Computed values

formula	theory	remark	ΔH_298K for the reaction [eV]
reaction IrCp(CO)2(g) + 5/2 N2H4(g) → Ir(s) + 5 HCN(g) + 2 CO(g) + 5 H2(g)	ωB97M(2) with measured sublimation enthalpies	the same calculation in ωB97M-V missed its lab check	4.70